First-principles data

gas-phase ion-pair formation e⁻ + Sc(tBu)Cl2 → Sc(tBu)Cl⁺ + Cl⁻ + e⁻ | B2GP-PLYP-D3(BJ)//ωB97X-D3(BJ) (remark: not checked against measurements) | reaction threshold energy from thermochemistry at 0 K 7.64 eV
3C-SiC, substitutional lead on the carbon site, charge +3, 3 unpaired electrons, no free-carrier scattering, 1e20 defects/cm³ | r2SCAN + T-matrix and Boltzmann transport (remark: this method missed its lab check on dopants that give free carriers; the defect's scattering is probably a little low; leaves out scattering by the defect's spin or reorientation) | mean defect-induced phonon scattering rate at 2 THz 25 ns⁻¹ | mean defect-induced phonon scattering rate at 3 THz 140 ns⁻¹ | mean defect-induced phonon scattering rate at 4 THz 32 ns⁻¹ | mean defect-induced phonon scattering rate at 6 THz 44 ns⁻¹ | mean defect-induced phonon scattering rate at 8 THz 150 ns⁻¹ | mean defect-induced phonon scattering rate at 12 THz 160 ns⁻¹